Formula; Space group; Theory; Result; lab value
F₉RbZr₂; Pnma; r2SCAN; "high-frequency dielectric constant 2.72; min. optical phonon freq. (Γ point) 78 cm-1; maximum zone-center phonon frequency with LO-TO splitting 569 cm-1; lowest polar phonon frequency 89 cm-1; static birefringence Δn(0) 0.78"; -
AlCl₂N₃; P-1; r2SCAN; high-frequency dielectric constant 3.10; -
Al₃O₆Sc; P1; PBEsol; "high-frequency dielectric constant 2.84; min. optical phonon freq. (Γ point) 134 cm-1; maximum zone-center phonon frequency with LO-TO splitting 989 cm-1"; -
B2 AgBr; -; r2SCAN; "high-frequency dielectric constant 5.83; lowest optical phonon frequency 35 cm-1; maximum zone-center phonon frequency with LO-TO splitting 109 cm-1; vibrational frequency of silver moving in phase with its own copies 45 cm-1"; AgBr (NaCl type, Fm-3m): electronic permittivity = 4.62
O₄Rb₃Ta; Cm; r2SCAN; high-frequency dielectric constant 2.57; -
C₂CdN₂Se₂; P2₁/c; r2SCAN; "high-frequency dielectric constant 3.85; min. optical phonon freq. (Γ point) 26 cm-1; maximum zone-center phonon frequency with LO-TO splitting 2194 cm-1"; -
CsGeS₅Ta; P1; r2SCAN; high-frequency dielectric constant 5.83; -
TlI3; C2/m; r2SCAN; "high-frequency dielectric constant 8.63; min. optical phonon freq. (Γ point) 19 cm-1; maximum zone-center phonon frequency with LO-TO splitting 153 cm-1; in-plane birefringence 2.222"; -
Te3O5F2; P21; r2SCAN; high-frequency dielectric constant 4.07; -
AsBa₃K₃P₂; P-62m; r2SCAN; "high-frequency dielectric constant 7.08; min. optical phonon freq. (Γ point) 46 cm-1; maximum zone-center phonon frequency with LO-TO splitting 223 cm-1; mean polar phonon frequency 51 cm-1"; -
KNaPdTe₂; Cmc2₁; r2SCAN; "high-frequency dielectric constant 7.63; min. optical phonon freq. (Γ point) 30 cm-1; maximum zone-center phonon frequency with LO-TO splitting 203 cm-1"; -
PdSnZr; F-43m; r2SCAN; "high-frequency dielectric constant 18.31; min. optical phonon freq. (Γ point) 173 cm-1; highest phonon frequency 215 cm-1"; -
BiGaO₃; Cm; r2SCAN; "high-frequency dielectric constant 5.07; min. optical phonon freq. (Γ point) 89 cm-1; mean polar phonon frequency 112 cm-1"; -
Ga₃IrS₃; Cm; r2SCAN; high-frequency dielectric constant 9.70; -
AsCa₂O₆Sc; R-3; r2SCAN; "high-frequency dielectric constant 4.00; min. optical phonon freq. (Γ point) 65 cm-1; maximum zone-center phonon frequency with LO-TO splitting 805 cm-1; mean polar phonon frequency 145 cm-1"; -
Br₂Ge; P-3; r2SCAN; high-frequency dielectric constant 5.10; -
SrCaIBr3; Pc; r2SCAN; high-frequency dielectric constant 3.43; -
C₄HgN₄S₄Sr; I222; r2SCAN; "high-frequency dielectric constant 3.34; min. optical phonon freq. (Γ point) 38 cm-1; maximum zone-center phonon frequency with LO-TO splitting 2190 cm-1"; -
Nb₂O₅; P1; r2SCAN; "high-frequency dielectric constant 4.60; lowest optical phonon frequency 50 cm-1; maximum zone-center phonon frequency with LO-TO splitting 1013 cm-1; largest principal refractive index 2.19; maximum principal-axis Born charge Z* for Nb 9.98 e"; -
Cs₂F₄Hg; I4/mmm; r2SCAN; "high-frequency dielectric constant 2.56; min. optical phonon freq. (Γ point) 49 cm-1; maximum zone-center phonon frequency with LO-TO splitting 383 cm-1; lowest polar phonon frequency 54 cm-1; static birefringence Δn(0) 1.03"; -
BiNaS₂; R-3m; r2SCAN; "high-frequency dielectric constant 7.62; min. optical phonon freq. (Γ point) 78 cm-1; maximum zone-center phonon frequency with LO-TO splitting 276 cm-1; mean polar phonon frequency 86 cm-1"; -
HfTi2S6; C2/m; r2SCAN; "high-frequency dielectric constant 11.17; min. optical phonon freq. (Γ point) 47 cm-1; maximum zone-center phonon frequency with LO-TO splitting 376 cm-1; mean polar phonon frequency 99 cm-1"; -
Cl₃Na; R-3m; r2SCAN; "high-frequency dielectric constant 3.09; min. optical phonon freq. (Γ point) 94 cm-1; maximum zone-center phonon frequency with LO-TO splitting 353 cm-1"; -
NaN5; Amm2; r2SCAN; "high-frequency dielectric constant 2.14; lowest optical phonon frequency -110 cm-1; maximum zone-center phonon frequency with LO-TO splitting 1272 cm-1"; -